KLiCu2Br4 (I222) | LDA | hole effective mass mh* harmonically averaged over directions: 1.071 mₑ
copper indium gallium selenide (Cu₂InGaSe₄) (I-4, No. 82) | GGA-PBEsol | average volume per atom: 23 Å³ per atom
Ba2RuInO6 (Fm-3m) | GGA-PBEsol (remark: not the ground state) | maximum local spin moment: 1.616 μB
Ti-Nb-Mg compound TiNbMg (Imm2, No. 44) | r²SCAN | electron-phonon resistivity at 300 K: 30 uOhm cm
MgHgSiGeAs₄ (I-4, No. 82) | optB88-vdW | maximum zone-centre vibrational frequency of the computational cell: 349.5 cm-1 | energy of mixing ΔE_mix (reference states: MgHgSi₂As₄ and MgHgGe₂As₄, both in space group I-4): -0.284 meV per atom
SrAuZn2Ga (I4mm) | r²SCAN+rVV10+SOC | average DOS within approximately ±0.2 eV of the Fermi level: 0.455 states/eV per atom
rubidium mercury phosphide (RbHgP) (P4/nmm, No. 129) | LDA | ΔHf: -0.2 eV/atom
CaZn7O8 (P3m1), +0.75% biaxial strain in the (10-10) plane | HSE | calculated minimum direct band gap: 2.777 eV
In₃Al₃P₅Sb (Cm, No. 8) | HSE (remark: without LO-TO splitting) | highest phonon wavenumber at q = 0 (without LO–TO splitting): 431 cm-1
Ag-Al compound Ag₃Al₅ (Amm2, No. 38) | HSE | average volume per atom: 17 Å³ per atom
strontium potassium thallium oxide (SrKTlO₂) (C2/m, No. 12) | optB88-vdW (remark: doubtful: it includes the strain energy of another functional's geometry) | ΔHf: -2.0 eV/atom
strontium hafnate (SrHfO₃) (Cmcm, No. 63) | r²SCAN (remark: without LO-TO splitting) | highest phonon wavenumber at q = 0 (without LO–TO splitting): 742 cm-1
magnesium thallium fluoride (MgTlF₃) (Pm-3m, No. 221) | AFQMC | incompressibility: 76 GPa
Ti-Cu-Zn compound Ti₄CuZn (P4/mmm, No. 123) | r²SCAN | ΔHf: -0.2 eV/atom
rubidium hydrogen sulfide (RbHS) (P2₁/m, No. 11) | r²SCAN+D3(BJ)-ATM | lowest zone-center optical phonon frequency (negative if imaginary): 35.18 cm-1 | direction-averaged optical dielectric constant: 2.685 | orientationally averaged refractive index in the long-wavelength limit: 1.639
Ca-Cu-Au-Ga compound Ca₄Cu₃AuGa₂ (Cm, No. 8), (001) biaxial strain, ε = +1% | PET-MAD-S 1.6 (machine-learned potential) (remark: without LO-TO splitting) | highest phonon wavenumber at q = 0 (without LO–TO splitting): 211 cm-1
niobium molybdenum sulfide (Nb₃MoS₈) (R3m, No. 160) | GFN1-xTB (tight binding) (remark: doubtful: it relaxed to a cell whose proportions differ from the given one's by over 8%) | lowest zone-center optical phonon frequency (negative if imaginary): 103.8 cm-1
FeNi2Ag (R-3m) | EAM (force field) | lowest zone-center optical phonon frequency (negative if imaginary): 55.03 cm-1
HfZr2Au3Ag3Zn3 (Imm2) | r²SCAN+D3(BJ)-ATM | average DOS within approximately ±0.4 eV of the Fermi level: 0.379 states/eV per atom
mercury zinc telluride (HgZn₂Te₃) (P3m1, No. 156), strained +2.4% in shear between [1-100] and [11-20] | Stillinger-Weber (force field) | lowest zone-center optical phonon frequency (negative if imaginary): 37.03 cm-1
potassium magnesium cadmium phosphide (KMg₂Cd₂P₃) (R-3m, No. 166) | GGA-PBEsol | ΔHf: -0.4 eV/atom
Fe5MoGe2 (P-4m2) | r²SCAN | average DOS within approximately ±0.4 eV of the Fermi level: 0.605 states/eV per atom | spin polarisation in the vicinity of the Fermi level: 0.78 % | maximum zone-centre vibrational frequency of the computational cell: 318.7 cm-1 | maximum local spin moment: 2.832 μB
CsHgBiBr3Cl3 (P1) | AM05 | calculated band-gap energy: 3.1 eV
ordered SnSe₀.₂₅Te₀.₇₅ (R-3m, No. 166), lattice fixed to that of Pb₄SeTe₃ | HSE | calculated minimum direct band gap: 0.374 eV